{"formula": "CdHg2S3", "sg": "No. 119", "case": "neutral mercury-on-sulfur antisite defect (HgS) (next to 4 Hg), 30-atom cell, from the pure elements", "xc": "PET-OMat-S (machine-learned potential)", "formation energy [eV]": 1.63}